First-principles data

BiRuS in P21/c by r²SCAN -> bismuth phonon band centre 110 1/cm, ruthenium phonon band centre 197 1/cm, sulfur phonon band centre 308 1/cm
ZnB2C8N8 in P-3m1 by r2SCAN+rVV10 -> zinc phonon band centre 147 1/cm, boron phonon band centre 823 1/cm, carbon phonon band centre 759 1/cm, nitrogen phonon band centre 544 1/cm
DyGa in Cmcm by r²SCAN -> dysprosium phonon band centre 90 1/cm, gallium phonon band centre 144 1/cm
Sr3Al2SnO9 in P-3m1 by r²SCAN -> strontium phonon band centre 124 1/cm, aluminum phonon band centre 355 1/cm, tin phonon band centre 215 1/cm, oxygen phonon band centre 380 1/cm
BeGeAsP in Cc by r²SCAN -> beryllium phonon band centre 499 1/cm, germanium phonon band centre 202 1/cm, arsenic phonon band centre 187 1/cm, phosphorus phonon band centre 313 1/cm
SrPd4O8 in R-3m by r²SCAN -> strontium phonon band centre 119 1/cm, palladium phonon band centre 235 1/cm, oxygen phonon band centre 448 1/cm
Pb2ZrTiO6 in P4mm by r²SCAN -> lead phonon band centre 69 1/cm, zirconium phonon band centre 224 1/cm, titanium phonon band centre 328 1/cm, oxygen phonon band centre 372 1/cm
ordered Hg0.25Zn0.75O in Pmn21 by r²SCAN -> mercury phonon band centre 70 1/cm, zinc phonon band centre 180 1/cm, oxygen phonon band centre 419 1/cm